At the r2SCAN+rVV10//rev-vdW-DF2 level, the reaction Ru(CH3C(CH)C(CH2)CH3)(CO)3* → Ru(CO)3* + CH3C(CH)C(CH2)CH3* on Ru/Si-terminated CsCl-type RuSi(110) (remark: this method puts whole depositions too far uphill) shows a ΔE_r (each adsorbed species calculated separately) of -0.37 eV.

According to optB88-vdW//rev-vdW-DF2, the elementary step *MoOCl4 + *BH2 → *MoOCl3 + *BH2Cl on the Mo(321) surface (remark: this method puts whole depositions too far uphill) has a ΔE_r (each adsorbed species calculated separately) of -0.12 eV.

At the HSE06-D3(BJ)//r2SCAN+rVV10 level, the reaction acetone → C3H6O* (in which the surface's O-Si bond parts) on amorphous SiO2 with 4.1 OH per nm² (1.45 nm² cell) (remark: not checked against measurements; one patch of a glass that a learned potential made; the slab has a lower form) shows a reaction energy with the products still adsorbed, referenced to the separated reactants of -1.28 eV.

According to optB88-vdW//rev-vdW-DF2, the reaction Ni(Me-amd)2* → Ni(Me-amd)* + Me-amd* on Al/Ni-terminated NiAl(110) (Me-amd: N,N'-dimethylacetamidinate) (remark: this method puts whole depositions too far uphill) has a ΔE_r (each adsorbed species calculated separately) of -0.05 eV.

At the RPBE//rev-vdW-DF2 level, the reaction SiH4* → SiH3* + H* on Ni/Si-terminated NiSi(111) precovered with 1.9 (Cp) per nm² (1.54 nm² surface supercell) (remark: not checked against measurements) shows a ΔE_r (each adsorbed species calculated separately) of -1.19 eV.

At the HSE06-D3(BJ)//r2SCAN+rVV10 level, the reaction O-[C3H9Si]* + Hf(NMe2)4 → O-Hf(NMe2)3* + [C3H9Si]NMe2 (Hf(NMe2)4 = tetrakis(dimethylamido)hafnium) at a full inhibitor layer of (dimethylamino)trimethylsilane (bound by SiMe3(NMe2) + H* → SiC3H9* + C2H7N; 2.0 per nm²), less one molecule per cell, on β-Si3N4(0001) surface terminated with 6.0 OH nm⁻² and 6.0 NH nm⁻² (1.50 nm² surface unit cell) (remark: not checked against measurements; the separated products may be too high; the slab has a lower form) shows a reaction energy from the separated reactants to the separated products of -0.69 eV.

According to r2SCAN+rVV10, the reaction O-[C4H12NSi]* + Hf(NMe2)4 → O-Hf(NMe2)3* + [C4H12NSi]NMe2 (Hf(NMe2)4 = tetrakis(dimethylamido)hafnium) at a full inhibitor layer of bis(dimethylamino)dimethylsilane (bound by SiMe2(NMe2)2 + H* → SiC4H12N* + C2H7N; 1.8 per nm²), less one molecule per cell, on a-Al2O3 (7.2 OH/nm²) (1.11 nm² surface unit cell) (remark: not checked against measurements; one patch of a glass that a learned potential made; the slab has a lower form) has a reaction energy with the products still adsorbed, referenced to the separated reactants of -0.22 eV and a reaction energy from the separated reactants to the separated products of -0.03 eV.

At the optB88-vdW//rev-vdW-DF2 level, the loss of one H atom from adsorbed H2O to the Rh(111) surface, leaving OH* and H*, at a CO precoverage of 9.9 per nm² (1.01 nm² surface supercell) (remark: not checked against measurements) shows a ΔE_r (each adsorbed species calculated separately) of 0.74 eV.

According to HSE06-D3(BJ)//r2SCAN+rVV10, the reaction Si-H* + MoCp2H2 → Si-MoH(C5H5)2* + H2 (MoCp2H2 = bis(cyclopentadienyl)dihydridomolybdenum) on Si(100)-(2×1), with one H on each dimer atom (1.18 nm² cell) (remark: not checked against measurements) has a reaction energy with the products still adsorbed, referenced to the separated reactants of -1.04 eV, a reaction energy from the separated reactants to the separated products of -0.96 eV and a by-product desorption energy of 0.08 eV.

According to HSE06-D3(BJ)//r2SCAN+rVV10, the reaction ethanedithiol → C2H5S2* + H* (by S-H scission; ethanedithiol = 1,2-ethanedithiol) on a-HfO2 (6.7 OH/nm²) (1.19 nm² surface unit cell) (remark: not checked against measurements; one patch of a glass that a learned potential made) has a reaction energy with the products still adsorbed, referenced to the separated reactants of -1.09 eV.

At the RPBE//rev-vdW-DF2 level, the reaction Rh(acac)(CO)* → Rh(CO)* + acac* on Al/Rh-terminated RhAl(110) (acac: acetylacetonate) (remark: this method puts whole depositions too far uphill) shows a ΔE_r (each adsorbed species calculated separately) of 0.38 eV.

At the RPBE//rev-vdW-DF2 level, decomposition of adsorbed Ru(C2H5)F4 to adsorbed RuF4 and adsorbed C2H5 on the Ru(0001) surface (remark: this method puts whole depositions too far uphill) shows a ΔE_r (each adsorbed species calculated separately) of 0.00 eV.

According to rev-vdW-DF2, the step in which adsorbed CH3C(O)CC(CH)O and adsorbed O react to give adsorbed CH2C(O)CC(CH)O and adsorbed OH on Ir(211) (remark: not checked against measurements) has a ΔE_r (each adsorbed species calculated separately) of -0.15 eV.

According to HSE06-D3(BJ)//r2SCAN+rVV10 with a CCSD(T) cluster correction, the reaction GeH3* + H* → GeH2* + H2(g) (elimination from an adsorbed fragment; the group's H leaves with the other site's H) at two bonded surface atoms (Ge-GeH3 and Ge-H) on otherwise H-covered Si(110) (1.25 nm² cell) (remark: not checked against measurements; the path's product lies well above the lowest) has a reaction energy to the separated products of 2.05 eV, an energy of reaction to the adsorbed products (desorption not included) of 1.98 eV and a product desorption energy of 0.07 eV.

At the rev-vdW-DF2 level, the reaction N2O* → NO* + N* on Cu(111) (remark: not checked against measurements) shows a ΔE_r (each adsorbed species calculated separately) of 0.86 eV.

At the r2SCAN+rVV10//rev-vdW-DF2 level, CH3N(CH3)CH2CHN(CH2)CH3(ads) → CH3N(CH3)CH2CHN(CH2)CH2(ads) + H(ads) on Si-terminated NiSi2(111) (remark: not checked against measurements) shows a ΔE_r (each adsorbed species calculated separately) of -0.45 eV.

At the rev-vdW-DF2//r2SCAN+rVV10 level, the reaction O-H* + O-Zr(NMe2)3* → (O)2Zr(NMe2)2* + HNMe2 (later ligand exchange; following O-H* + Zr(NMe2)4 → O-Zr(NMe2)3* + HNMe2; the grafted Zr is bonded to two O of the surface) on hydroxylated monoclinic ZrO2(-111) surface with a bridging OH density of 4.5 nm⁻² (surface cell area 1.33 nm²) (remark: not checked against measurements; other bonds change too) shows a reaction energy to the separated products of 1.33 eV and a product desorption energy of 0.85 eV.

According to rev-vdW-DF2, the fragmentation of surface-bound Mo(NH2)(CO) into surface-bound Mo(NH2) and CO on the (001) face of beta-Mo2N terminated by molybdenum and nitrogen (remark: this method puts whole depositions too far uphill) has a ΔE_r (each adsorbed species calculated separately) of 0.35 eV.

According to optB88-vdW//rev-vdW-DF2, HCN(ads) → CH(ads) + N(ads) on Si-terminated TaSi2(10-12) (remark: not checked against measurements; the surface itself rearranges) has a ΔE_r (each adsorbed species calculated separately) of -1.06 eV.

According to r2SCAN+rVV10//rev-vdW-DF2, the reaction Ru(chd)(CO)2* → Ru(CO)2* + chd* on Al-terminated RuAl(100) (chd: 1,3-cyclohexadiene) (remark: this method puts whole depositions too far uphill) has a ΔE_r (each adsorbed species calculated separately) of -0.04 eV.

According to r2SCAN+rVV10//rev-vdW-DF2, the reaction SiCl2OH* → SiCl2* + OH* on Mo/Si-terminated tetragonal MoSi2(110) (remark: not checked against measurements) has a ΔE_r (each adsorbed species calculated separately) of 0.49 eV.

At the optB88-vdW//r2SCAN+rVV10 level, the reaction [C5H4N]* + MoCl5 → Cl* + [C5H4N]MoCl4* at a full inhibitor layer of pyridine (bound by pyridine → C5H4N* + ½ H2; 4.5 per nm²), less one molecule per cell, on clean TiN (100) facet (1.78 nm² surface unit cell) (remark: not checked against measurements; in the adsorbed product the ligand only bridges to the surface; other bonds change too) shows a reaction energy with the products still adsorbed, referenced to the separated reactants of -1.76 eV.

According to optB88-vdW//rev-vdW-DF2, the decomposition of adsorbed CH3O to adsorbed HCHO and adsorbed H on silicon-terminated HfSi(210) (indexed with b < c < a) (remark: not checked against measurements) has a ΔE_r (each adsorbed species calculated separately) of 0.67 eV.

At the optB88-vdW//rev-vdW-DF2 level, the reaction SiCl2F2(a) → SiCl2F(a) + F(a) on IrSi(011), Si termination, b < a < c axis convention (remark: not checked against measurements) shows a ΔE_r (each adsorbed species calculated separately) of -1.33 eV.

At the rev-vdW-DF2 level, splitting of AlH(CH3)Cl* into AlHCl* + CH3* on the mixed aluminum/cobalt-terminated CoAl(110) surface (remark: this method puts whole depositions too far uphill) shows a ΔE_r (each adsorbed species calculated separately) of -0.26 eV.

At the r2SCAN+rVV10//rev-vdW-DF2 level, loss of a C atom from COH* to give OH* + C* on an Al-terminated θ-CuAl2(001) slab (remark: not checked against measurements) shows a ΔE_r (each adsorbed species calculated separately) of -1.81 eV.

According to RPBE//rev-vdW-DF2, the reaction Hf(N(CH3)2)(NH3)* → Hf(N(CH3)2)(NH2)* + H* on Hf/N-terminated HfN(100) (remark: this method puts whole depositions too far uphill; the program warned about an electronic state) has a ΔE_r (each adsorbed species calculated separately) of -1.62 eV.

According to optB88-vdW//rev-vdW-DF2, the reaction CH2C* → CHC* + H* on Si-terminated TiSi(210) (axes b < c < a) (remark: not checked against measurements) has a ΔE_r (each adsorbed species calculated separately) of 0.38 eV.

At the RPBE//r2SCAN+rVV10 level, the reaction Cl* + H* → HCl(g) (recombinative desorption) with one atom from each of two neighbouring top atoms that aren't dimerised (GeH-Cl and SnH-H) on otherwise H-covered Ge(001) with a (2×1) reconstruction (surface cell area 2.56 nm²) (remark: not checked against measurements) shows a reaction energy to the separated products of -0.15 eV, an energy of reaction to the adsorbed products (desorption not included) of -0.09 eV and a product desorption energy of -0.05 eV.

According to r2SCAN+rVV10//rev-vdW-DF2, the splitting of adsorbed Ta(NH)F2 into adsorbed Ta(NH)F and one fluorine adatom on the nitrogen-terminated (10-11) plane of epsilon-phase TaN (remark: this method puts whole depositions too far uphill) has a ΔE_r (each adsorbed species calculated separately) of -0.17 eV.

According to rev-vdW-DF2, SiCl2I_ad → SiClI_ad + Cl_ad on δ-Ni2Si (100) (Ni-terminated, axes b < a < c) (remark: not checked against measurements; a bond is so stretched that an adsorbate may be little more than its pieces; an adsorbate has partly split) has a ΔE_r (each adsorbed species calculated separately) of -0.25 eV.

At the RPBE//rev-vdW-DF2 level, *SiCl2N(C(CH3)(NCH3))(CH3) dissociation to *SiClN(C(CH3)(NCH3))(CH3) + *Cl on the Si termination of RhSi(011) (MnP-type cell with b < a < c) (remark: not checked against measurements) shows a ΔE_r (each adsorbed species calculated separately) of -0.77 eV.